Calculated properties

Electrons in parakeldyshite (Na$_{2}$ZrSi$_{2}$O$_{7}$) (P$\bar{1}$) was studied in r²SCAN + SOC, where its highest power factor over relaxation time (300 K) equals 2.6 ×10¹⁰ W/(m K² s), its highest power factor over relaxation time (600 K) equals 4.5 ×10¹⁰ W/(m K² s) and its highest power factor over relaxation time (900 K) equals 5.4 ×10¹⁰ W/(m K² s).
Within r²SCAN+U + SOC, holes in 2H-barium nickelate is found to have a highest power factor over relaxation time (300 K) of 21 ×10¹⁰ W/(m K² s), a highest power factor over relaxation time (600 K) of 42 ×10¹⁰ W/(m K² s) and a highest power factor over relaxation time (900 K) of 49 ×10¹⁰ W/(m K² s).
Within HSE06 + SOC, holes in Ge$_{2}$As$_{2}$Se$_{5}$ (P$\bar{3}$m1) is found to have a highest power factor over relaxation time (with a coefficient of at least 100 microvolt per K, 300 K) of 12 ×10¹⁰ W/(m K² s).
Within HSE06 + SOC, electrons in BaAg$_{2}$GeSeS$_{3}$ (Cm) is found to have a highest power factor over relaxation time (300 K) of 2.0 ×10¹⁰ W/(m K² s), a highest power factor over relaxation time (600 K) of 6.1 ×10¹⁰ W/(m K² s) and a highest power factor over relaxation time (900 K) of 13 ×10¹⁰ W/(m K² s).
Within r²SCAN + SOC, electrons in ordered Ba$_{0.5}$Sr$_{0.5}$MgF$_{4}$ (I$\bar{4}$) is found to have a highest power factor over relaxation time (300 K) of 3.1 ×10¹⁰ W/(m K² s), a highest power factor over relaxation time (600 K) of 8.5 ×10¹⁰ W/(m K² s) and a highest power factor over relaxation time (900 K) of 15 ×10¹⁰ W/(m K² s).
Electrons in Rb5SiO4(OH) (C2/m) was studied in r²SCAN + SOC, where its highest power factor over relaxation time (300 K) equals 2.8 ×10¹⁰ W/(m K² s), its highest power factor over relaxation time (600 K) equals 7.6 ×10¹⁰ W/(m K² s) and its highest power factor over relaxation time (900 K) equals 12 ×10¹⁰ W/(m K² s).
Electrons in rubidium hexafluoroscandate (Rb$_{3}$ScF$_{6}$) (Fm$\bar{3}$m) was studied in HSE06 + SOC, where its highest power factor over relaxation time (with a coefficient of at least 100 microvolt per K, 900 K) equals 15 ×10¹⁰ W/(m K² s).
Within HSE06 + SOC, holes in Na$_{2}$H$_{4}$Te$_{2}$O$_{7}$ (P$\bar{1}$) is found to have a highest power factor over relaxation time (300 K) of 9.0 ×10¹⁰ W/(m K² s), a highest power factor over relaxation time (600 K) of 11 ×10¹⁰ W/(m K² s) and a highest power factor over relaxation time (900 K) of 13 ×10¹⁰ W/(m K² s).